At the LAK on r2SCAN geometries level, InAlP2:O (space group P-4m2) with O substituting 3.12% of P, [O_P] = 6.8×10²⁰ cm⁻³ (neutral dopants arranged periodically in an ordered alloy, fixed undoped r2SCAN cell, without spin-orbit interaction) (remark: not checked against measurements) shows a computed average energy of the next-to-lowest majority-spin dopant-induced band in the gap, from the valence band edge of 2.19 eV, a computed E − E_V at the bottom of the second-lowest majority-spin in-gap impurity band of 2.10 eV, a computed top of the second-lowest in-gap impurity band (majority spin) vs. VBM of 2.32 eV, an occupancy of the second-lowest majority-spin band of impurity states in the forbidden gap of 0.0 %, a percentage of the second-lowest majority-spin gap impurity band residing on the O atom of 4 % and a contribution of the neighbors of O to the second-lowest majority-spin impurity band in the gap of 52 %.
According to TASK on r2SCAN geometries, heavily rhenium-doped ZnO (P63mc, 2.78% of the zinc replaced, 1.2×10²¹ dopant atoms/cm³) (periodic array of neutral dopants, undoped r2SCAN lattice, site symmetry 1, no SOC) (remark: not checked against measurements; another form is close in energy, and other methods may prefer it) has a computed average energy of the next-to-lowest majority-spin dopant-induced band in the gap, from the valence band edge of 0.94 eV, a computed E − E_V at the bottom of the second-lowest majority-spin in-gap impurity band of 0.78 eV, a computed top of the second-lowest in-gap impurity band (majority spin) vs. VBM of 0.98 eV, an occupancy of the second-lowest majority-spin band of impurity states in the forbidden gap of 100 %, a percentage of the second-lowest majority-spin gap impurity band residing on the Re atom of 39 % and a contribution of the neighbors of Re to the second-lowest majority-spin impurity band in the gap of 22 %.
According to HSE06 on r2SCAN geometries, monoclinic β-Ga2O3 (C2/m) with 4.17% of the Ga atoms replaced by Re (1.6×10²¹ cm⁻³) (charge-neutral periodic doping, site bonded to 6 oxygen atoms, cell fixed to the undoped r2SCAN lattice, dopant site symmetry m, no spin-orbit interaction) (remark: not checked against measurements) has a computed average energy of the next-to-lowest majority-spin dopant-induced band in the gap, from the valence band edge of 3.30 eV, a computed E − E_V at the bottom of the second-lowest majority-spin in-gap impurity band of 3.25 eV, a computed top of the second-lowest in-gap impurity band (majority spin) vs. VBM of 3.33 eV, an occupancy of the second-lowest majority-spin band of impurity states in the forbidden gap of 100 %, a percentage of the second-lowest majority-spin gap impurity band residing on the Re atom of 82 % and a contribution of the neighbors of Re to the second-lowest majority-spin impurity band in the gap of 8 %.
According to TASK on r2SCAN geometries, thallium-doped diamond (Fd-3m, 1.56% of C sites substituted, 2.8×10²¹ cm⁻³) (periodically doped with neutral impurities, r2SCAN cell parameters from before doping, excluding SOC) (remark: not checked against measurements; the valence band edge is ill-defined) has a computed average energy of the next-to-lowest majority-spin dopant-induced band in the gap, from the valence band edge of 0.80 eV, a computed E − E_V at the bottom of the second-lowest majority-spin in-gap impurity band of 0.61 eV, a computed top of the second-lowest in-gap impurity band (majority spin) vs. VBM of 1.16 eV, an occupancy of the second-lowest majority-spin band of impurity states in the forbidden gap of 99 %, a percentage of the second-lowest majority-spin gap impurity band residing on the Tl atom of 24 % and a contribution of the neighbors of Tl to the second-lowest majority-spin impurity band in the gap of 35 %.